Crystal	Symmetry	Case	Theory	Remark	Result
AuSn	R-3m	-	PET-MAD-S 1.6 (machine-learned potential)	doubtful	ΔE relative to P4/mmm -109.1 meV/atom
tetragonal Sn₃CoNi₁₂	P4/mmm, No. 123	-	DFT (r2SCAN)	-	volumetric mass density 9.583 g/cc; mean NN distance 2.535 angstrom; lattice parameter a 3.663 angstrom; cell length c 14.46 angstrom; mean distance between the tin site and the 12 closest atoms 2.609 angstrom
tetragonal FeGa₃	P4₂/mnm, No. 136	-	DFT-LDA	-	calculated band-gap energy 0.42 eV
LiVIrAl	F-43m	-	RPA@r2SCAN	-	heat of formation -0.62 eV/atom
rhombohedral CsIrF₆	R-3m, No. 166	ε_[0001] = -0.75%, uniaxial	MACE-MPA-0 (machine-learned potential)	-	energy difference ΔE with respect to the unstrained lattice 0.101 meV/atom; uniaxial stress (tension positive) -0.205 GPa
Ba2Ag2Te2Se	C2/m	-	hybrid DFT (HSE06)	-	calculated band-gap energy 1.98 eV
Y2Pd2O5	P42/m	-	PET-OMat-S (machine-learned potential)	-	mean atomic volume 12.7 Å3/atom
hexagonal ZrRuSi	P-62m, No. 189	-	WC	-	DOS within ~0.2 eV of EF 0.472 states/eV per atom
tetragonal ZrMn₃Pd₁₂	P4/mmm, No. 123	-	SevenNet-0 (machine-learned potential)	-	elastic constant C44 59.02 GPa; Poisson's ratio (Hill) 0.354; polycrystalline longitudinal elastic wave velocity vl 4.150 km/s; polycrystalline transverse sound velocity 1.974 km/s; ΘD (elastic) 264.4 K
tetragonal NaLaO₂	I4₁/amd, No. 141	-	hybrid DFT (HSE06)	-	calculated band-gap energy 4.65 eV
monoclinic C₁₀H₆Tl₂F₄N₄	C2/m, No. 12	pressure: 1 GPa	DD-r2SCANH	-	calculated minimum direct band gap 3.999 eV
AgSnZnMnSe4	C2	spins 120° spiral	HISS	-	net magnetic moment μ 0.00 μB per atom
rhombohedral SrNiF₆	R-3, No. 148	-	DFT (PBEsol)	-	Voigt–Reuss–Hill shear modulus 10.60 GPa; VRH-averaged elastic modulus E 27.97 GPa; elastic constant C11 42.25 GPa; elastic constant C12 12.96 GPa; elastic constant C13 17.01 GPa
tetragonal Zn₂Pb₂SnSe₅	I4/mmm, No. 139	pressure: 4 GPa	DFT (r2SCAN)	-	mean atomic volume 23.5 Å3/atom
orthorhombic Au₂ScInS₄	P222₁, No. 17	using the Ag₂ScInS₄ cell parameters	sX-LDA	-	calculated band-gap energy 1.95 eV
HfSn2PtS8	P3m1	-	r2SCAN+rVV10	-	mean atomic volume 21.9 Å3/atom
tetragonal Mg₄ZrTaFe₂Rh₈	I4/mmm, No. 139	-	DFT-LDA	-	largest single-site spin moment (m_max) 3.126 Bohr magnetons
orthorhombic W₃Nb₃Pt₂	Pmm2, No. 25	-	hybrid DFT (HSE06)	-	mean atomic volume 16.3 Å3/atom
GeH2Br2	C2/m	-	DFT-LDA	doubtful: it relaxed to a cell whose proportions differ from the given one's by over 8%	reciprocal of the direction-averaged inverse hole effective mass 1.492 m_0
tetragonal Ta₈Ru₃In	P4/mmm, No. 123	-	DFT (PBEsol)	-	bulk modulus B 208 GPa
trigonal InSnO₃	P-31m, No. 162	-	AM05	-	reciprocal of the direction-averaged inverse hole effective mass 0.811 m_0
orthorhombic C₃H₂₀N₄O₁₀	Fmm2, No. 42	pressure: 4 GPa	optB86b-vdW	-	electron effective mass 0.69 m_0
Co2AuCu2In	P3m1	-	PBEsol+DMFT	-	largest long-lived d-shell local moment in the paramagnetic state 0.770 Bohr magnetons; max. instantaneous d moment 1.540 Bohr magnetons; quasiparticle mass renormalization 2.429
Ag5Cu3	I4mm	-	PET-MAD-S 1.6 (machine-learned potential)	-	elastic constant C44 53.28 GPa; Poisson's ratio (Hill) 0.332; polycrystalline longitudinal elastic wave velocity vl 3.906 km/s; polycrystalline transverse sound velocity 1.957 km/s; ΘD (elastic) 263.8 K